The (100) surface of MgCuO2 (space group Pmn21) (5.0 Å film) was studied in GGA-PBEsol, where its surface energy per unit area equals 1.1 J/m². P replacing Te (site 1 of 2) in epsilon-gallium monotelluride (substitution level 1/16) was studied in rev-vdW-DF2 (remark: doubtful: the moment doesn't fit the electron count, so bands are partly filled on this k-mesh), where its total magnetization of the cell equals 0.516 μB and its maximum site-projected spin moment equals 0.031 μB. Within GGA-PBEsol, the 3C-carborundum(110) surface (space group No. 216) (d_slab = 4.6 Å, hydrogen termination) is found to have an electron affinity (EA) of 2.7 eV. calcite-type iron(II) carbonate was studied in GGA-PBEsol, where its net magnetization equals 0.8 μB per atom.